Calculated properties

PW91 gives AgAl (space group No. 166) a near-Fermi-level density of states (DOS, window half-width ≈ 0.2 eV) of 0.291 states/eV per atom.

LDA gives a nanosheet of VSn<sub>3</sub>S<sub>8</sub> (space group No. 164) (1-layer-thick film) (remark: doubtful: the cell's symmetry or starting geometry may have kept it from a lower structure) a near-Fermi-level density of states (DOS, window half-width ≈ 0.2 eV) of 0.348 states/eV per atom.

PBE gives a nanosheet of TaMoS<sub>4</sub> (space group No. 6) (1-layer-thick film) a near-Fermi-level density of states (DOS, window half-width ≈ 0.2 eV) of 0.457 states/eV per atom.

r2SCAN predicts that Nb3MoCN2 (space group No. 107) has a near-Fermi-level density of states (DOS, window half-width ≈ 0.2 eV) of 0.510 states/eV per atom.

revPBE gives the ZrMoN<sub>2</sub> (11-20) surface (space group No. 187) (5.5-Å-thick slab) a near-Fermi-level density of states (DOS, window half-width ≈ 0.2 eV) of 0.276 states/eV per atom.

LDA predicts that a film, in (010) orientation, of InSb (thickness ≈ 9 Å, Bi substituted for the outermost Sb) (remark: doubtful) has a near-Fermi-level density of states (DOS, window half-width ≈ 0.2 eV) of 0.431 states/eV per atom.

PBE gives the CoRh (110) surface (space group No. 123) (5.6-Å-thick slab) a near-Fermi-level density of states (DOS, window half-width ≈ 0.2 eV) of 1.756 states/eV per atom, a near-E<sub>F</sub> spin polarization of -23.19 % and a max. atomic spin moment m<sub>s</sub> of 1.844 μB.

PBE gives a film, in (10-10) orientation, of ZrN (thickness ≈ 8 Å, Hf substituted for the outermost Zr) a near-Fermi-level density of states (DOS, window half-width ≈ 0.2 eV) of 0.372 states/eV per atom.

revPBE predicts that the Nb<sub>2</sub>V<sub>2</sub>CN<sub>3</sub> (010) surface (space group No. 8) (4.6-Å-thick slab) has a near-Fermi-level density of states (DOS, window half-width ≈ 0.2 eV) of 0.612 states/eV per atom.

SCAN gives the (11-20) surface of V2AlC MAX phase (space group P63/mmc) (5.8 Å film) a near-Fermi-level density of states (DOS, window half-width ≈ 0.2 eV) of 0.492 states/eV per atom.

LDA predicts that VNbN2 (space group P-6m2) has a near-Fermi-level density of states (DOS, window half-width ≈ 0.2 eV) of 0.174 states/eV per atom and an average v<sub>F</sub> of 2.487 10⁵ m/s.

PBE gives the (101) surface of Zr2Si (space group I4/mcm) (10.3 Å film) a near-Fermi-level density of states (DOS, window half-width ≈ 0.2 eV) of 0.781 states/eV per atom.

PBE gives a (0001) film of AuAg3 (about 10 Å thick, with In for the outermost Ag) a near-Fermi-level density of states (DOS, window half-width ≈ 0.2 eV) of 0.307 states/eV per atom.

PBE+D3(BJ) predicts that a nanosheet of ScNbPTe<sub>2</sub> (space group No. 160) (2-layer) has a near-Fermi-level density of states (DOS, window half-width ≈ 0.2 eV) of 0.703 states/eV per atom.

PBE predicts that the CoPtNi (11-20) surface (space group No. 156) (5.3-Å-thick slab) has a near-Fermi-level density of states (DOS, window half-width ≈ 0.2 eV) of 1.271 states/eV per atom, a near-E<sub>F</sub> spin polarization of -69.53 % and a max. atomic spin moment m<sub>s</sub> of 2.040 μB.

optB88-vdW gives Co4Pt2Ni (space group C2/m) a near-Fermi-level density of states (DOS, window half-width ≈ 0.2 eV) of 1.200 states/eV per atom, a near-E<sub>F</sub> spin polarization of -62.52 % and a max. atomic spin moment m<sub>s</sub> of 1.705 μB.

PBEsol predicts that the hcp Ni (0001) surface (16.1-Å-thick slab) has a near-Fermi-level density of states (DOS, window half-width ≈ 0.2 eV) of 1.979 states/eV per atom, a near-E<sub>F</sub> spin polarization of -83.48 % and a max. atomic spin moment m<sub>s</sub> of 0.757 μB.

PBEsol predicts that a (111) film of Ni3Fe (about 8 Å thick, with Pt for the outermost Ni) (remark: doubtful) has a near-Fermi-level density of states (DOS, window half-width ≈ 0.2 eV) of 0.910 states/eV per atom, a near-E<sub>F</sub> spin polarization of -31.06 % and a max. atomic spin moment m<sub>s</sub> of 3.033 μB.

PBE gives the RuIr (11-20) surface (space group No. 187) (8.1-Å-thick slab) a near-Fermi-level density of states (DOS, window half-width ≈ 0.2 eV) of 1.508 states/eV per atom.

PBE gives the Pd (111) surface (space group No. 225) (4.5-Å-thick slab) a near-Fermi-level density of states (DOS, window half-width ≈ 0.2 eV) of 2.363 states/eV per atom.

r2SCAN predicts that PdNiGe<sub>2</sub> (space group No. 25) has a near-Fermi-level density of states (DOS, window half-width ≈ 0.2 eV) of 0.287 states/eV per atom and an average v<sub>F</sub> of 6.555 10⁵ m/s.

LDA gives the (110) surface of Ti2CrN3 (space group I4/mmm) (6.3 Å film) a near-Fermi-level density of states (DOS, window half-width ≈ 0.2 eV) of 0.300 states/eV per atom, a near-E<sub>F</sub> spin polarization of -4.54 % and a max. atomic spin moment m<sub>s</sub> of 2.808 μB.

r2SCAN predicts that NaCl-type LaSe has a near-Fermi-level density of states (DOS, window half-width ≈ 0.2 eV) of 0.602 states/eV per atom and an average v<sub>F</sub> of 6.887 10⁵ m/s.

LDA predicts that a nanosheet of TiSSe (space group No. 186) (2-layer) has a near-Fermi-level density of states (DOS, window half-width ≈ 0.2 eV) of 0.274 states/eV per atom.

PBEsol predicts that a (001) film of In (about 11 Å thick, with Al for the outermost In) (remark: doubtful: the k-mesh, or the interpolation on it, may be too coarse) has a near-Fermi-level density of states (DOS, window half-width ≈ 0.2 eV) of 0.601 states/eV per atom.

PBEsol predicts that the MnP-type NiSi (001) surface (5.6-Å-thick slab) has a near-Fermi-level density of states (DOS, window half-width ≈ 0.2 eV) of 0.635 states/eV per atom.

PBEsol predicts that the Fe<sub>3</sub>Co<sub>2</sub>Al (110) surface (space group No. 123) (3.9-Å-thick slab) has a near-Fermi-level density of states (DOS, window half-width ≈ 0.2 eV) of 0.842 states/eV per atom, a near-E<sub>F</sub> spin polarization of -43.31 % and a max. atomic spin moment m<sub>s</sub> of 2.794 μB.

PBEsol predicts that the ordered Ge<sub>0.5</sub>SiSn<sub>0.5</sub>C (11-20) surface (space group No. 156) (5.2-Å-thick slab) has a near-Fermi-level density of states (DOS, window half-width ≈ 0.2 eV) of 0.318 states/eV per atom.

PBEsol predicts that the pyrite-type PdSe<sub>2</sub> (110) surface (9.0-Å-thick slab) has a near-Fermi-level density of states (DOS, window half-width ≈ 0.2 eV) of 0.556 states/eV per atom.

PBE+rVV10L predicts that a film, in (001) orientation, of W (thickness ≈ 8 Å, Ag substituted for the outermost W) has a near-Fermi-level density of states (DOS, window half-width ≈ 0.2 eV) of 0.900 states/eV per atom.

PBE+D3(BJ) gives a nanosheet of RuFeCTe (space group No. 31) (1-layer-thick film) a near-Fermi-level density of states (DOS, window half-width ≈ 0.2 eV) of 0.818 states/eV per atom, a near-E<sub>F</sub> spin polarization of -27.63 % and a max. atomic spin moment m<sub>s</sub> of 1.381 μB.

r2SCAN gives the hexagonal MoP (11-20) surface (8.0-Å-thick slab) a near-Fermi-level density of states (DOS, window half-width ≈ 0.2 eV) of 0.886 states/eV per atom.